DFT results

Crystal  Space group  Method  Average volume per atom [A^3/atom]
K₄FeTe₃  P2₁/m, no. 11  DFT-HSE06  41.6